1. trigonal RaMgSbH in P3m1, #156, same cell size and shape as RaMgAsH: r2SCAN mean NN distance 2.276 angstrom, mean distance d_avg of the 3 nearest atoms from the Sb site 2.689 angstrom
2. trigonal Rb3ClBr2 in P-3m1, #164, same cell size and shape as Cs3ClBr2: HSE06 mean NN distance 3.608 angstrom, mean distance d_avg of the 6 nearest atoms from the Rb site 3.624 angstrom
3. tetragonal BaAgSi6 in P4/mmm, #123, same cell size and shape as BaAgGa6: PBEsol mean NN distance 2.632 angstrom, mean distance d_avg of the 5 nearest atoms from the Si site 2.581 angstrom
4. aluminum, [001]–[110] shear strain: +3.38%: r2SCAN mean NN distance 2.791 angstrom, shortest Al–neighbor distance in the first coordination shell 2.791 angstrom, longest Al–neighbour distance in the first coordination sphere 2.858 angstrom
5. rhombohedral ordered RbMo0.5W0.5Cl6 in R-3m, #166, +4.5% (0001) biaxial strain, out-of-plane dimension fixed: r2SCAN mean NN distance 2.479 angstrom, shortest Cl–neighbor distance in the first coordination shell 2.326 angstrom, longest Cl–neighbour distance in the first coordination sphere 2.353 angstrom
6. monoclinic AgSnGe2Te4 in P2/m, #10, +1.5% strain along [010], no Poisson relaxation: r2SCAN mean NN distance 2.980 angstrom, shortest Te–neighbor distance in the first coordination shell 2.944 angstrom, longest Te–neighbour distance in the first coordination sphere 3.094 angstrom
7. rhombohedral sodium gallate in R-3m, #166, same cell size and shape as AgGaO2: HSE06 mean NN distance 2.027 angstrom, mean distance d_avg of the 2 nearest atoms from the Na site 2.077 angstrom
8. trigonal MnCo3Ga2 in P-3m1, #164, +2.4% strain along [1-100], no Poisson relaxation: r2SCAN mean NN distance 2.435 angstrom, shortest Co–neighbor distance in the first coordination shell 2.406 angstrom, longest Co–neighbour distance in the first coordination sphere 2.891 angstrom
9. monoclinic Ta7W in C2/m, #12, [010]–[001] shear strain: +6.75%: r2SCAN mean NN distance 2.743 angstrom, shortest W–neighbor distance in the first coordination shell 2.726 angstrom, longest W–neighbour distance in the first coordination sphere 2.928 angstrom
10. Pt2Si3 in P-4c2, on the lattice of Co2Si3: r2SCAN mean NN distance 2.251 angstrom, d_avg (Pt site to first-shell neighbours) 2.356 angstrom
11. monoclinic ZrTa2Mo2C5 in C2/m, #12, +3% (100) biaxial strain, out-of-plane dimension fixed: r2SCAN mean NN distance 2.167 angstrom, shortest Zr–neighbor distance in the first coordination shell 2.311 angstrom, longest Zr–neighbour distance in the first coordination sphere 2.358 angstrom
12. rhombohedral NaBe4P3 in R-3m, #166, same cell size and shape as NaBe4As3: r2SCAN mean NN distance 2.287 angstrom, d_avg (P site to first-shell neighbours) 2.309 angstrom
13. tetragonal Pb3CdSe4 in P4/mmm, #123, +2% (100) biaxial strain, out-of-plane dimension fixed: r2SCAN mean NN distance 2.950 angstrom, shortest Cd–neighbor distance in the first coordination shell 2.853 angstrom, longest Cd–neighbour distance in the first coordination sphere 3.078 angstrom
14. Mg2Gd3Cd in Cmmm, on the lattice of Mg2Gd3In: PBEsol mean NN distance 3.236 angstrom, mean distance d_avg of the 8 nearest atoms from the Cd site 3.235 angstrom
15. Ba2YNbO6 in Fm-3m, +2.4% biaxial strain in the (001) plane, other dimensions held: r2SCAN mean NN distance 2.240 angstrom, shortest Y–neighbor distance in the first coordination shell 2.236 angstrom, longest Y–neighbour distance in the first coordination sphere 2.301 angstrom
16. hexagonal Pd2Si3 in P63/mmc, #194, same cell size and shape as Pd2Ge3: PBEsol mean NN distance 2.540 angstrom, d_avg (Si site to first-shell neighbours) 2.639 angstrom